Calculated properties

Task: estimate the r2SCAN on an unrelaxed geometry taken from a crystal result for gaseous Os(tmeda)(acac)2 (from the crystalline phase in P-1 with Z$_{prim}$ = 2, hypothetical structure borrowing the Ru analogue's packing).
Answer: energy of the S = 1 state relative to the S = 0 state 146 kJ/mol